First-principles data

[DD-PBE0] HfS₃ [P2₁/m], uniaxial [010] strain of -4.5%: theoretical band gap Eg = 1.3 eV [experiment: unstrained HfS3 (ZrSe3 type, P21/m): optical gap = 1.95 eV (diffuse reflectance spectroscopy)]
[r2SCAN+D4] ZnGa₂Se₃S [Cm]: me* = 0.17 m_0